Relaxed structures from a DFT study of Ni on Al's site in Al2O3 (R-3c)

They can include metastable forms and reference structures, such as a clean host or a free molecule. Learned potentials proposed many of the starting structures, and made any amorphous part.

A periodic cell (Al75NiO114, charge +1), relaxed in HSE06:
190
Lattice="4.7596 10.9917 -4.3321 7.1393 -9.6178 -4.3321 -11.8989 -1.374 -4.3321" pbc="T T T"
Al 0.002 -0.002 -11.083
Al 0.007 -2.754 -10.596
Al -2.379 1.383 -10.596
Al 2.381 1.375 -10.591
O -3.114 -5.384 -9.749
O -0.931 -4.107 -9.726
O -3.113 -2.863 -9.747
O 1.652 -2.861 -9.747
O -0.724 -1.265 -9.747
O 4.034 -1.264 -9.746
O -3.302 0.005 -9.747
O 1.46 -0.005 -9.749
O 6.218 -0.001 -9.748
O -0.738 1.247 -9.726
O 4.031 1.261 -9.747
O -3.108 2.862 -9.747
O 1.649 2.858 -9.746
O -0.922 4.118 -9.746
O -3.105 5.385 -9.748
Al -2.38 -1.374 -8.977
Al -4.771 -5.501 -8.907
Al -0.001 -5.496 -8.902
Al 2.389 -1.381 -8.907
Al 7.139 -1.375 -8.909
Al 0 2.747 -8.902
Al 4.76 2.748 -8.906
Al -4.758 2.76 -8.907
Al -2.382 6.869 -8.903
Al -4.759 -8.244 -8.423
Al -2.404 -4.151 -8.438
Al 2.38 -4.124 -8.425
Al -4.773 0.035 -8.438
Al 0.037 -0.006 -8.438
Al 4.759 0 -8.423
Al 9.519 0 -8.429
Al -2.379 4.123 -8.425
Al 2.381 4.12 -8.422
Al -4.758 8.242 -8.425
O -3.84 -9.618 -7.579
O -6.409 -8.357 -7.577
O -1.652 -8.356 -7.581
O -4.031 -6.756 -7.581
O 0.728 -6.757 -7.581
O -6.216 -5.493 -7.578
O -1.461 -5.49 -7.578
O 3.303 -5.499 -7.585
O -4.033 -4.232 -7.582
O 0.726 -4.23 -7.579
O 5.487 -4.233 -7.582
O -6.406 -2.636 -7.579
O -1.649 -2.61 -7.577
O 3.105 -2.637 -7.578
O 7.866 -2.635 -7.584
O -3.816 -1.389 -7.577
O 0.921 -1.377 -7.582
O 5.682 -1.372 -7.578
O 10.441 -1.373 -7.579
O -6.404 -0.112 -7.578
O -1.675 -0.123 -7.577
O 3.107 -0.113 -7.581
O 7.869 -0.112 -7.579
O -4.028 1.486 -7.582
O 0.725 1.48 -7.578
O 5.489 1.483 -7.579
O 10.247 1.484 -7.579
O -6.216 2.747 -7.581
O -1.46 2.744 -7.579
O 3.303 2.747 -7.581
O 8.063 2.749 -7.584
O -4.029 4.008 -7.578
O 0.728 4.008 -7.581
O 5.489 4.008 -7.582
O -6.413 5.607 -7.577
O -1.649 5.61 -7.585
O 3.11 5.61 -7.583
O -3.837 6.868 -7.582
O 0.927 6.88 -7.596
O -6.411 8.13 -7.584
O -1.657 8.133 -7.579
O -4.034 9.73 -7.582
Al 9.516 -2.749 -6.751
Al 7.14 1.377 -6.751
Al -7.14 -6.868 -6.74
Al -2.379 -6.872 -6.737
Al 2.381 -6.872 -6.742
Al -4.775 -2.769 -6.724
Al 0.026 -2.751 -6.724
Al 4.758 -2.75 -6.74
Al -7.142 1.374 -6.737
Al -2.39 1.398 -6.724
Al 2.381 1.376 -6.737
Al -4.758 5.495 -6.74
Al 0.001 5.498 -6.742
Al 4.761 5.49 -6.736
Al -2.385 9.619 -6.736
Ni -2.38 -1.374 -6.366
Al 2.378 -9.62 -6.255
Al -4.756 -5.507 -6.256
Al 0.002 -5.5 -6.256
Al 4.758 -5.494 -6.256
Al -7.144 -1.374 -6.256
Al 2.387 -1.365 -6.256
Al 7.131 -1.378 -6.264
Al -9.519 2.746 -6.259
Al -4.771 2.75 -6.256
Al 4.758 2.748 -6.259
Al 0.002 2.752 -6.256
Al -2.381 6.867 -6.256
Al 2.382 6.869 -6.255
Al 7.142 6.87 -6.256
O -3.279 -2.738 -5.456
O -0.749 -1.47 -5.456
O -3.112 0.086 -5.456
O 4.031 -9.73 -5.42
O 1.653 -8.132 -5.42
O 6.409 -8.133 -5.416
O -0.923 -6.869 -5.415
O 3.836 -6.872 -5.42
O -3.105 -5.604 -5.415
O 1.652 -5.605 -5.416
O 6.408 -5.61 -5.414
O -5.468 -4.006 -5.409
O -0.723 -4.002 -5.417
O 4.028 -4.008 -5.416
O -8.06 -2.75 -5.416
O 1.444 -2.732 -5.408
O 6.215 -2.749 -5.415
O -10.248 -1.488 -5.42
O -5.484 -1.495 -5.417
O 4.033 -1.484 -5.413
O -7.867 0.112 -5.415
O 1.646 0.113 -5.415
O 6.428 0.112 -5.394
O -10.443 1.374 -5.415
O -5.68 1.369 -5.415
O -0.932 1.375 -5.417
O 3.839 1.373 -5.414
O -7.868 2.638 -5.414
O -3.115 2.617 -5.409
O 1.651 2.635 -5.415
O 6.413 2.64 -5.416
O -5.492 4.235 -5.413
O -0.732 4.233 -5.416
O 4.031 4.234 -5.415
O -3.303 5.492 -5.416
O 1.456 5.497 -5.42
O 6.217 5.499 -5.414
O -0.727 6.758 -5.42
O 4.031 6.759 -5.416
O 1.651 8.356 -5.42
O 6.409 8.357 -5.42
O 3.836 9.617 -5.42
Al 4.759 -8.244 -4.576
Al -2.364 -4.128 -4.57
Al 2.381 -4.123 -4.571
Al -9.519 -0.001 -4.574
Al -4.773 -0.011 -4.57
Al -0.003 0.017 -4.57
Al 4.76 0 -4.57
Al -2.38 4.124 -4.571
Al 2.379 4.122 -4.574
Al 4.76 8.244 -4.576
Al 2.38 -6.868 -4.093
Al 0.001 -2.767 -4.069
Al -4.777 -2.74 -4.069
Al 4.757 -2.748 -4.092
Al -7.142 1.374 -4.09
Al -2.364 1.384 -4.069
Al 2.381 1.376 -4.09
Al -0.002 5.495 -4.093
Al 4.759 5.495 -4.09
O -1.651 -2.857 -3.258
O 3.105 -2.859 -3.252
O -4.029 -1.264 -3.258
O 0.717 -1.263 -3.264
O -6.216 -0.003 -3.251
O -1.46 -0.001 -3.258
O -4.024 1.252 -3.264
O 0.726 1.262 -3.25
O 3.11 -5.383 -3.25
O 0.924 -4.128 -3.247
O 3.304 0 -3.249
O -1.647 2.864 -3.247
O 3.109 2.861 -3.249
O 0.924 4.124 -3.25
O 3.11 5.386 -3.246
Al -2.38 -1.374 -2.41
Al 2.377 -1.374 -2.41
Al 0.004 2.752 -2.403
Al -0.001 0.002 -1.923

A periodic cell (Al75NiO114, net moment 1 μB), relaxed in HSE06:
190
Lattice="4.7596 10.9917 -4.3321 7.1393 -9.6178 -4.3321 -11.8989 -1.374 -4.3321" pbc="T T T"
Al 0.002 0.002 -11.083
Al 0.005 -2.747 -10.595
Al -2.374 1.379 -10.596
Al 2.385 1.374 -10.594
O -0.718 -1.261 -9.763
O -3.307 0.005 -9.758
O 1.465 -0.001 -9.753
O -0.713 1.273 -9.774
O -3.11 -5.38 -9.746
O -0.925 -4.112 -9.736
O -3.103 -2.85 -9.739
O 1.653 -2.86 -9.748
O 4.033 -1.263 -9.746
O 6.218 -0.001 -9.746
O 4.034 1.262 -9.748
O -3.108 2.859 -9.749
O 1.655 2.856 -9.749
O -0.925 4.12 -9.749
O -3.115 5.379 -9.746
Al -4.764 -5.498 -8.903
Al -0.001 -5.493 -8.902
Al 2.384 -1.376 -8.905
Al 7.139 -1.375 -8.903
Al -2.361 -1.347 -8.921
Al 4.761 2.749 -8.907
Al -4.759 2.753 -8.905
Al 0.002 2.75 -8.91
Al -2.389 6.864 -8.902
Al -4.759 -8.244 -8.426
Al -2.395 -4.126 -8.426
Al 2.379 -4.121 -8.422
Al -4.763 0.017 -8.428
Al 0.022 0.011 -8.442
Al 4.762 0.001 -8.424
Al 9.518 0 -8.429
Al -2.379 4.121 -8.423
Al 2.38 4.119 -8.423
Al -4.759 8.244 -8.427
O -1.634 -0.048 -7.671
O -3.832 -9.619 -7.59
O -6.413 -8.354 -7.588
O -1.649 -8.355 -7.582
O -4.032 -6.76 -7.583
O 0.728 -6.755 -7.582
O -6.219 -5.499 -7.585
O -1.461 -5.49 -7.579
O 3.302 -5.496 -7.582
O -4.035 -4.237 -7.581
O 0.726 -4.227 -7.578
O 5.488 -4.234 -7.579
O -6.403 -2.636 -7.576
O -1.643 -2.62 -7.579
O 3.11 -2.636 -7.579
O 7.869 -2.634 -7.576
O -3.827 -1.377 -7.571
O 0.926 -1.37 -7.586
O 5.684 -1.371 -7.576
O 10.442 -1.374 -7.583
O -6.407 -0.111 -7.58
O 3.112 -0.111 -7.581
O 7.869 -0.112 -7.58
O -4.031 1.488 -7.584
O 0.739 1.491 -7.587
O 5.491 1.485 -7.58
O 10.247 1.486 -7.588
O -6.217 2.748 -7.58
O 3.306 2.748 -7.581
O -1.453 2.753 -7.584
O 8.062 2.75 -7.586
O -4.032 4.009 -7.58
O 0.73 4.008 -7.58
O 5.489 4.01 -7.582
O -6.412 5.607 -7.58
O -1.656 5.603 -7.574
O 3.108 5.604 -7.58
O -3.84 6.869 -7.581
O 0.916 6.854 -7.557
O -6.409 8.132 -7.588
O -1.653 8.127 -7.577
O -4.029 9.729 -7.584
Al -2.37 1.366 -6.754
Al -7.142 -6.87 -6.74
Al -2.381 -6.871 -6.737
Al 2.38 -6.871 -6.742
Al -4.754 -2.763 -6.705
Al 0.008 -2.737 -6.726
Al 4.762 -2.747 -6.737
Al 9.521 -2.745 -6.739
Al -7.139 1.374 -6.737
Al 2.383 1.376 -6.739
Al 7.143 1.377 -6.743
Al -4.759 5.494 -6.738
Al -0.004 5.488 -6.731
Al 4.757 5.494 -6.738
Al -2.378 9.615 -6.739
Al 2.38 -9.62 -6.261
Al -4.763 -5.5 -6.254
Al -0.001 -5.492 -6.255
Al 4.759 -5.495 -6.258
Al -7.138 -1.378 -6.256
Ni -2.379 -1.375 -6.317
Al 2.384 -1.369 -6.258
Al 7.143 -1.372 -6.253
Al -9.519 2.749 -6.256
Al -4.758 2.745 -6.256
Al 0.003 2.747 -6.262
Al 4.76 2.748 -6.258
Al -2.379 6.868 -6.255
Al 2.373 6.866 -6.255
Al 7.137 6.869 -6.258
O 4.031 -9.73 -5.419
O 1.652 -8.131 -5.418
O 6.41 -8.132 -5.419
O -0.92 -6.869 -5.416
O 3.836 -6.869 -5.419
O -3.111 -5.622 -5.412
O 1.651 -5.605 -5.416
O 6.41 -5.608 -5.417
O -5.517 -4.032 -5.413
O -0.732 -4.006 -5.413
O 4.03 -4.008 -5.416
O -3.365 -2.829 -5.385
O -8.067 -2.749 -5.415
O 1.454 -2.741 -5.413
O 6.218 -2.747 -5.414
O -10.249 -1.486 -5.42
O -5.494 -1.492 -5.413
O -0.718 -1.478 -5.425
O 4.034 -1.484 -5.413
O -7.868 0.112 -5.417
O -3.111 0.123 -5.429
O 1.653 0.114 -5.416
O 6.421 0.113 -5.402
O -10.441 1.375 -5.417
O -5.681 1.371 -5.415
O -0.92 1.373 -5.423
O 3.841 1.373 -5.414
O -7.868 2.638 -5.413
O -3.107 2.632 -5.416
O 1.653 2.635 -5.415
O 6.411 2.639 -5.416
O -5.49 4.233 -5.414
O -0.728 4.231 -5.413
O 4.031 4.233 -5.414
O -3.303 5.494 -5.413
O 1.458 5.492 -5.405
O 6.215 5.496 -5.415
O -0.731 6.755 -5.406
O 4.029 6.756 -5.415
O 1.65 8.356 -5.413
O 6.408 8.355 -5.419
O 3.836 9.617 -5.42
Al 4.758 -8.243 -4.578
Al -2.389 -4.131 -4.572
Al 2.38 -4.12 -4.573
Al -9.518 0 -4.576
Al -4.762 -0.015 -4.575
Al -0.002 0.009 -4.575
Al 4.763 0 -4.568
Al -2.38 4.12 -4.574
Al 2.38 4.12 -4.57
Al 4.758 8.243 -4.577
Al 2.379 -6.868 -4.094
Al -4.757 -2.767 -4.082
Al -0.01 -2.756 -4.082
Al 4.762 -2.746 -4.088
Al -7.137 1.374 -4.091
Al -2.375 1.376 -4.094
Al 2.382 1.374 -4.092
Al 0.001 5.496 -4.087
Al 4.759 5.495 -4.09
O 3.107 -5.383 -3.251
O 3.108 -2.86 -3.25
O -4.033 -1.265 -3.251
O 0.724 -1.264 -3.254
O -1.457 0 -3.255
O -4.029 1.259 -3.255
O 0.729 1.262 -3.252
O -1.65 2.86 -3.251
O 0.921 -4.123 -3.249
O -1.657 -2.863 -3.249
O -6.217 -0.001 -3.249
O 3.304 -0.001 -3.249
O 3.109 2.86 -3.249
O 0.924 4.122 -3.246
O 3.11 5.385 -3.244
Al -2.382 -1.375 -2.415
Al 2.378 -1.374 -2.409
Al 0.001 2.748 -2.407
Al -0.002 -0.001 -1.928

A periodic cell (Al75NiO114, charge -1, net moment 2 μB), relaxed in HSE06:
190
Lattice="4.7596 10.9917 -4.3321 7.1393 -9.6178 -4.3321 -11.8989 -1.374 -4.3321" pbc="T T T"
Al 0.003 0.004 -11.062
Al 0.001 -2.748 -10.637
Al -2.379 1.373 -10.593
Al 2.381 1.371 -10.591
O -3.092 5.378 -9.751
O -3.11 -5.388 -9.745
O -0.927 -4.121 -9.732
O -3.125 -2.865 -9.723
O 1.655 -2.866 -9.732
O -0.724 -1.258 -9.732
O 4.029 -1.263 -9.747
O -3.299 -0.003 -9.747
O 1.464 0.018 -9.723
O 6.212 -0.002 -9.749
O -0.729 1.266 -9.745
O 4.033 1.262 -9.749
O -3.107 2.858 -9.746
O 1.652 2.86 -9.749
O -0.916 4.119 -9.749
Al -4.756 -5.496 -8.905
Al 0.002 -5.49 -8.908
Al -2.373 -1.378 -8.908
Al 2.375 -1.377 -8.908
Al 7.146 -1.371 -8.904
Al 0 2.746 -8.905
Al 4.758 2.748 -8.904
Al -4.764 2.75 -8.904
Al -2.382 6.877 -8.908
Al -4.76 -8.245 -8.426
Al -2.375 -4.12 -8.422
Al 2.377 -4.12 -8.422
Al -4.755 -0.001 -8.427
Al 0.001 -0.005 -8.422
Al 4.759 -0.003 -8.427
Al 9.547 -0.013 -8.429
Al -2.378 4.124 -8.426
Al 2.378 4.115 -8.43
Al -4.782 8.226 -8.429
O -3.836 -9.609 -7.576
O -6.411 -8.352 -7.582
O -1.649 -8.354 -7.582
O -4.03 -6.759 -7.584
O 0.727 -6.759 -7.579
O -6.212 -5.497 -7.583
O -1.458 -5.497 -7.578
O 3.305 -5.494 -7.578
O -4.029 -4.236 -7.578
O 0.729 -4.235 -7.573
O 5.49 -4.234 -7.584
O -6.4 -2.635 -7.589
O -1.651 -2.635 -7.573
O 3.111 -2.637 -7.578
O 7.861 -2.641 -7.576
O -3.835 -1.372 -7.579
O 0.925 -1.374 -7.573
O 5.682 -1.374 -7.582
O -6.407 -0.111 -7.583
O -1.65 -0.11 -7.578
O 3.111 -0.114 -7.579
O 7.867 -0.112 -7.584
O -4.029 1.484 -7.582
O 0.727 1.486 -7.578
O 5.49 1.483 -7.583
O 10.246 1.496 -7.577
O -6.215 2.745 -7.584
O -1.457 2.748 -7.584
O 3.301 2.739 -7.589
O 8.059 2.753 -7.578
O -4.021 4.005 -7.576
O 0.728 4.006 -7.583
O 5.486 4.007 -7.583
O -1.645 5.607 -7.582
O 3.1 5.592 -7.608
O -3.825 6.867 -7.577
O 0.921 6.867 -7.582
O -1.643 8.133 -7.578
O -4.028 9.731 -7.584
O 10.385 -1.359 -7.51
O -6.394 5.55 -7.51
O -6.367 8.174 -7.51
Al -7.137 -6.87 -6.739
Al -2.38 -6.87 -6.742
Al 2.379 -6.868 -6.739
Al -4.755 -2.748 -6.739
Al 0.001 -2.748 -6.731
Al 4.762 -2.749 -6.742
Al 9.516 -2.749 -6.73
Al -7.138 1.379 -6.744
Al -2.378 1.375 -6.742
Al 2.38 1.371 -6.739
Al 7.145 1.371 -6.744
Al -4.755 5.492 -6.73
Al 0.001 5.495 -6.739
Al 4.745 5.49 -6.734
Al -2.383 9.615 -6.744
Al 2.371 -9.615 -6.257
Al -4.759 -5.495 -6.259
Al 0 -5.496 -6.257
Al 4.76 -5.497 -6.259
Al -7.131 -1.367 -6.257
Al -2.378 -1.373 -6.257
Al 2.381 -1.375 -6.257
Al 7.143 -1.373 -6.259
Al -9.518 2.748 -6.261
Al -4.76 2.749 -6.259
Al 0.002 2.747 -6.259
Al 4.763 2.738 -6.257
Al -2.379 6.87 -6.261
Al 2.381 6.866 -6.253
Al 7.144 6.871 -6.253
O 3.988 6.643 -5.453
O 6.534 8.374 -5.453
O 3.761 9.713 -5.453
O 3.994 -9.71 -5.413
O 1.645 -8.127 -5.417
O 6.409 -8.116 -5.419
O -0.923 -6.874 -5.421
O 3.836 -6.869 -5.416
O -3.111 -5.61 -5.422
O 1.653 -5.606 -5.414
O 6.411 -5.603 -5.417
O -5.484 -4.009 -5.416
O -0.727 -4.011 -5.414
O 4.035 -4.013 -5.422
O -8.024 -2.725 -5.413
O -3.299 -2.75 -5.414
O 1.459 -2.747 -5.414
O 6.218 -2.749 -5.416
O -10.248 -1.479 -5.415
O -5.479 -1.482 -5.417
O -0.728 -1.487 -5.414
O 4.036 -1.485 -5.421
O -7.865 0.118 -5.417
O -3.11 0.115 -5.421
O 1.65 0.111 -5.414
O 6.411 0.112 -5.417
O -10.439 1.375 -5.414
O -5.681 1.373 -5.417
O -0.921 1.378 -5.422
O 3.838 1.364 -5.417
O -7.866 2.638 -5.415
O -3.106 2.636 -5.416
O 1.652 2.633 -5.416
O 6.416 2.631 -5.417
O -5.474 4.22 -5.391
O -0.732 4.23 -5.417
O 4.034 4.19 -5.413
O -3.296 5.495 -5.413
O 1.446 5.485 -5.419
O 6.225 5.493 -5.415
O -0.729 6.758 -5.414
O 1.647 8.351 -5.415
Al 4.756 -8.251 -4.576
Al -2.376 -4.128 -4.569
Al 2.384 -4.118 -4.569
Al -9.518 -0.006 -4.572
Al -4.756 0.002 -4.572
Al -0.005 0 -4.569
Al 4.762 -0.003 -4.572
Al -2.38 4.123 -4.573
Al 2.39 4.121 -4.576
Ni 4.761 8.243 -4.593
Al 2.378 -6.867 -4.09
Al -4.754 -2.747 -4.09
Al 0.001 -2.748 -4.076
Al 4.768 -2.748 -4.098
Al -7.139 1.376 -4.095
Al -2.382 1.38 -4.098
Al 2.38 1.37 -4.09
Al 0.003 5.494 -4.094
Al 4.758 5.525 -4.097
O 3.113 -5.385 -3.25
O 3.128 -2.861 -3.276
O -4.03 -1.258 -3.251
O -6.218 0.001 -3.251
O -1.464 0.016 -3.276
O 3.307 -0.002 -3.251
O -4.036 1.269 -3.256
O 0.729 1.265 -3.25
O -1.652 2.863 -3.251
O 0.921 4.118 -3.25
O 0.927 -4.124 -3.249
O -1.653 -2.862 -3.249
O 0.73 -1.258 -3.249
O 3.107 2.853 -3.246
O 3.102 5.376 -3.245
Al -2.375 -1.357 -2.402
Al 2.394 -1.386 -2.402
Al 0 2.748 -2.407
Al -0.002 0.002 -1.921
